{"compound": "TiNbF6", "space_group": "I4/mmm, #139", "method": "HSE", "calculated E_gap [eV]": 2.06}
{"compound": "GaSF", "space_group": "Pnnm, #58", "method": "HSE", "calculated E_gap [eV]": 4.42}
{"compound": "C2H6KO10P2V2", "space_group": "P-1, #2", "method": "r²SCAN+U+rVV10", "calculated E_gap [eV]": 1.97}
{"compound": "AgAuH2F8", "space_group": "C2/m, #12", "method": "HSE", "calculated E_gap [eV]": 1.94}
{"compound": "RuBrCl2", "space_group": "Ama2, #40", "method": "HSE", "calculated E_gap [eV]": 0.00}
{"compound": "Nb2Ru3Al", "space_group": "P4/mmm, #123", "method": "r²SCAN", "calculated E_gap [eV]": 0.00}
{"compound": "PtInTe", "space_group": "Pca21, #29", "method": "HSE", "calculated E_gap [eV]": 0.00}
{"compound": "BaCuAsS3", "space_group": "Pbam", "method": "HSE", "calculated E_gap [eV]": 2.26}
{"compound": "C16H26FeSe2Si2", "space_group": "P-1", "method": "HSE", "calculated E_gap [eV]": 4.91}
{"compound": "Cs2SnF4", "space_group": "Cmcm", "method": "HSE", "calculated E_gap [eV]": 2.71}
{"compound": "NiPd2Te4", "space_group": "C2/m, #12", "method": "HSE", "calculated E_gap [eV]": 0.00}
{"compound": "Zr6O11", "space_group": "Pmm2, #25", "method": "GW (G0W0@r²SCAN)", "calculated E_gap [eV]": 1.36}